Computed values

formula & symmetry & case & functional & remark & net spin moment [μ_B/atom] \\
\hline
Mn6S4SeTe & Cm & +0.5% uniaxial strain along [001] & r2SCAN & not the ground state & 2.50 \\
Ce2CuRuSi2 & P-4m2 & +1.5% biaxial strain in the (001) plane & TASK & - & 0.46 \\
Mn5Fe2Pt7 & P4/mmm & - & PBEsol & not the ground state & 2.01 \\
Ba6Ni5O15 & R32 & +2% biaxial strain in the (10-10) plane, other dimensions held & PBEsol & - & 0.08 \\
Au5Co & Cmmm & spins alternating (110) planes & PBEsol & - & 0.00 \\
TiSn2VSe3S5 & Pm & - & MS-PBEl & - & 0.11 \\
TiVSn2S8 & P-3m1 & -1.2% biaxial strain in the (0001) plane & LDA & - & 0.08 \\
CdIrF6 & R-3 & - & LDA & doubtful: the smearing may have much effect on the result & 0.11 \\